Computed values

| Crystal | Case | Theory | Force pulling the S back (at 8.1 fs) [eV/Å] | Force pulling the S back (at 17.57 fs) [eV/Å] | Force pulling the S back (at 27.66 fs) [eV/Å] | Force pulling the S back (at 43.21 fs) [eV/Å] | Force pulling the S back (at 61.12 fs) [eV/Å] | Force pulling the S back (at 82.12 fs) [eV/Å] |
|---|---|---|---|---|---|---|---|---|
| monolayer of MoS2, then modified (S replaced by 2 O: 2.9 per nm²) | recoil ejection of S from the surface, kick along the outward normal to the S atom, which has 4 S-Mo bonds to the surface and lies 2.17 Å below the highest atom, 1.40 nm² cell at 0 K, one trajectory after a recoil of 7.75 eV | r2SCAN molecular dynamics | 4.08 | 4.42 | 2.63 | 1.22 | 0.78 | 0.31 |